Computed values

Formula  Symmetry  System  Functional  Remark  Result
transition state of the gas-phase reaction Ru(C2H5)Cp(CO) + SiH3OH → RuH(OSiH3)(C2H5)Cp(CO)  -  singlet path; second reactant: a molecular model of a lone silanol, in its smallest model; surface modeled: silica  ωB97X-D3(BJ)  -  absolute value of the imaginary frequency 1102 cm-1; Hirshfeld fragment charge (first reactant) 0.27 e
gaseous PMe3  -  name: trimethylphosphine  B2GP-PLYP-D3(BJ)//ωB97X-D3(BJ)  -  vertical IE 8.45 eV
monoclinic HfO2  P2_1/c, No. 14  (C_O + C_O) complex, charge -1, spin 1/2, on the O site with 4 Hf at a mean 2.20 Å and the O site with 3 Hf at a mean 2.08 Å, about C1 symmetry, nucleus: Hf with 5 O at 2.03 to 2.46 Å and 2 C at 2.12 to 2.17 Å, 2.17 Å from the atom with the most spin  PBEsol on HSE06 geometries  -  integrated spin magnetization in the atom's Voronoi volume 0.019 electrons
N_O in amorphous In-Ga-Zn-O (In:Ga:Zn = 1:2:1)  -  at an O site originally bonded to Ga at 1.82 Å, Ga at 1.87 Å, In at 2.08 Å  HSE06 hybrid DFT  a learned potential made the glass; not checked against measurements, and a related check on crystals missed; the RPA puts such levels lower in energy; one site in one model  Ec − ε(+/-) 1.13 eV
zinc-blende InAs  F-43m  Mo on In's site, in the growth that favours it most, with chemical potentials relative to the elements of -0.35 eV for Mo and -0.43 eV for In  r²SCAN+rVV10 with HSE06 band edges  not checked against measurements  E_form at the VBM (q = +3) 2.52 eV; E_form at the VBM (q = +1) 1.65 eV; defect formation energy at mid-gap 1.86 eV
NbAs  I4_1md, No. 109  unsupported 0.59-nm-thick nanosheet with (001) faces, made, 4 atomic layers, unlike faces with the top one Nb-terminated, with 8.3 Cl atoms/nm² adsorbed in an ordered layer on the top face  PBEsol on rescaled r²SCAN geometries  this method missed its lab check on elements' work functions  work function Φ averaged over both faces 5.16 eV
Pca2₁ HfO2 with 6.25% Lu on cation sites, compensated by vacancies on 1.56% of O sites  -  stress-free, one quasi-random Hf30Lu2O63 cell, uniform polarization reversal with the polar and spacer layers swapping roles  HSE06 on r²SCAN+rVV10 geometries  not checked against measurements; may be too low, as this method's own top may lie elsewhere; another path to the same state is lower  switching barrier Eb 55.6 meV per formula unit
the reaction SiI3N(C(CH3)(NCH3))(CH3)* → SiI2N(C(CH3)(NCH3))(CH3)* + I* on Ni-terminated δ-Ni2Si(100) (axes b < a < c)  -  -  harmonic transition-state theory on RPBE//rev-vdW-DF2  a lower, chelated state may have been missed  200 °C forward rate constant, log10(k/s⁻¹) 10.1; 300 °C forward rate constant, log10(k/s⁻¹) 10.5; 400 °C forward rate constant, log10(k/s⁻¹) 10.9
interstitial H in non-crystalline In-Ga oxide of metal ratio In:Ga = 3:1  -  Fermi level at the conduction band minimum, against ½H2  HISS  a learned potential made the glass; not checked against measurements  standard deviation of the formation energy over sites, charge state +1 0.24 eV
orthorhombic CuSe  -  r2SCAN structure, axes a < b < c  LAK  -  product of bulk resistivity and electron mean free path for current along a, with constant mean free path 16.3 ×10⁻¹⁶ Ω m²; ρ₀λ product along b (constant mean free path approximation) 18.4 ×10⁻¹⁶ Ω m²; ρ₀λ product along c (constant mean free path approximation) 128 ×10⁻¹⁶ Ω m²; ρ×λ figure of merit (constant mean free path, from the isotropic average of the conductivity tensor) 24.3 ×10⁻¹⁶ Ω m²
iron substituting for titanium at the 180-degree domain wall on (100) in tetragonal PbTiO3  -  with a and b clamped to SrTiO3, charge -1, defect at (0.5, 0.5, 0.5) of the non-polar parent's cell, one defect per 65 Å² of wall, wall moving held flat  PBEsol on r²SCAN+rVV10 geometries  not checked against measurements  activation energy for motion of an equal area of pristine domain wall 0.317 eV
ZB AlN containing 6.25% zinc and 2.08% tungsten (cation basis)  -  stress-free, one quasi-random Al44Zn3WN48 cell  r²SCAN+rVV10  -  cell volume per cation 21.11 Å3
gaseous SrH2  -  -  PBE0-D3(BJ)  -  dipole moment 6.04 D; orbital energy of the HOMO -5.42 eV; calculated E_LUMO − E_HOMO 3.77 eV; zero-point vibrational correction 16.5 kJ/mol; S°_298 233 J/(mol K); harmonic frequency of the mode with the highest IR intensity 1176 cm-1
beta-Si3N4  -  Mn_Si, charge -2, spin 5/2, about Cs symmetry, nucleus: Mn with 4 N at 1.97 to 1.99 Å, part of the defect and with the most spin  DD-PBE0 on HSE06 geometries  -  integrated spin magnetization in the atom's Voronoi volume 4.469 electrons
gas-phase protolysis Ir(acac)(cod) + HCl → Ir(cod)Cl + Hacac  -  Hacac: acetylacetone (enol), acac: acetylacetonate, cod: 1,5-cyclooctadiene  PW6B95-D3(BJ)//ωB97X-D3(BJ)  the same calculation in ωB97M-V missed its lab check on activation energies; the saddle lies below the separated products  H(TS) − H(separated reactants) at 298 K on the singlet (S = 0) surface 35.5 kJ/mol
the gas-phase dissociative ionization e⁻ + MoCp(NH2)2 → Mo(NH2)2⁺ + Cp + 2 e⁻  -  -  ωB97M-V//ωB97X-D3(BJ)  not checked against measurements; a ground state's spin is unsure  minimum energy thermochemically required for the reaction at 0 K 10.29 eV
amorphous In-Ga-Zn oxide (In:Ga:Zn = 1:4:1)  -  O atom (bonded to 1 In and 2 Ga; 3.01 Å from the defect) at an O vacancy (charge 0; the missing O was bonded to 1 In and 2 Ga; nearest metals Ga at 1.3 Å, Ga at 1.7 Å, In at 2.5 Å, Ga at 3.1 Å and Ga at 3.4 Å)  r2SCAN meta-GGA  such values missed their lab check; a learned potential made the glass  oxygen-17 quadrupolar coupling C_Q 4.71 MHz; quadrupole asymmetry parameter η 0.51
Cu adatom on a free-standing 1T-HfSe2 monolayer with a nearest-neighbour Se divacancy across the layer, one vacancy in the top and one in the bottom face  -  at the transition state for passing through  r²SCAN+rVV10  -  atom-to-midplane distance of the sheet 0.40 Å; QB(Cu) -0.52 e; shortest Cu–Hf distance d_min 2.57 Å; deformation energy of the sheet 0.10 eV
an isolated pair of neutral Be and P atoms  -  lowest electronic state found, classical scattering by the repulsive part of the potential, P striking Be at rest, by laboratory energy  scalar-relativistic r²SCAN  not checked against measurements  Sn at 444 eV 251 eV Å²; Sn at 1331 eV 359 eV Å²; Sn at 4437 eV 464 eV Å²; Sn at 13311 eV 451 eV Å²
perovskite CaTiO3 with 5 Ti replaced by Sn in a supercell of 8 formula units  -  one quasi-random cell, stress-free, space group P1, pseudocubic axes a ≤ b ≤ c  DFT-LDA  not checked against measurements; the cell is polar, so this may be a frozen ferroelectric's response; includes local shifts around the defects  ionic polarization P_ion (nominal charges) 3.9 μC/cm2
noncentrosymmetric orthorhombic Pca2₁ polymorph of ZrO2  -  clamped to the polar phase's (001) plane at -3% biaxial strain, in its own lowest orientation  r²SCAN+rVV10  not checked against measurements  energy above the polar Pca2_1 film -64.9 meV per formula unit
porous organosilicate glass (SiCOH) with two methyl groups to three Si (modelled as Si27C18O45H54)  -  reaction Si-CH3 + NH3 → Si-NH2 + CH4 of one molecule with one Si-CH3 bond, at one 1.84 Å bond picked as typical, with the attacked Si bonded to 3 O and 1 C, and the leaving C to 3 H and 1 Si at angles of 109°, 111° and 112° to the bond, at the transition state  r²SCAN+rVV10  the glass is a bond-switching model  magnitude of the imaginary frequency with all other glass atoms fixed 1135 cm-1; Si–C distance for the scissile bond (attacked to departing atom) 2.41 Å; distance of the molecule's nitrogen atom from the attacked silicon atom 1.85 Å; distance between the attacking molecule's nitrogen and the transferring hydrogen 1.16 Å; separation between the departing carbon and the hydrogen being transferred 1.56 Å
bare C54 TiSi2(001) surface  -  reaction Ru(EtCp)(NC4H4) → C11H12NRu* + H* (by C-H scission; Ru(EtCp)(NC4H4) = (ethylcyclopentadienyl)(pyrrolyl)ruthenium), 1.57 nm² cell  optB88-vdW//r²SCAN+rVV10  not checked against measurements; its electronic state is in doubt; other bonds change too; the slab has a lower form  final-state energy with products adsorbed, relative to reactants at infinite separation -3.72 eV
gas-phase ligand exchange Al(CH3CH(CH3)O)(CH3)2 + Zn(C2H5)2 → Al(CH3CH(CH3)O)(C2H5)(CH3) + Zn(C2H5)(CH3)  -  -  collision-limit rate theory on ωB97M-V//ωB97X-D3(BJ)  not checked against measurements; no saddle was found, and the real rate may be far lower  upper limit to log10 of the reaction efficiency k/k_coll at 100 °C (high-pressure limit) -0.2; upper limit to log10 of the reaction efficiency k/k_coll at 200 °C (high-pressure limit) -0.2; upper limit to log10 of the reaction efficiency k/k_coll at 300 °C (high-pressure limit) -0.2; upper limit to log10 of the reaction efficiency k/k_coll at 400 °C (high-pressure limit) -0.3